First-principles data

| crystal | case | theory | remark | result |
|---|---|---|---|---|
| InGaZnO4 (amorphous, low density, 5.53 g/cm³) | O atom (bonded to 3 In and 1 Zn; 3.16 Å from the defect) at interstitial H (charge -1; as a hydroxyl; nearest metals Zn at 2.3 Å, In at 2.5 Å, In at 2.6 Å, In at 3.0 Å and Ga at 3.5 Å) | r²SCAN | such values missed their lab check; a learned potential made the glass; metals trap two of the electrons, and in HSE06 such forms are almost never as stable as charge +1; includes a lasting rearrangement of the glass | electric quadrupole coupling constant C_Q of the O-17 nucleus 1.92 MHz; ηQ 0.44 |
| Ta(110) under 3% of biaxial tension | - | r2SCAN+rVV10 | - | work function Φ 4.9 eV |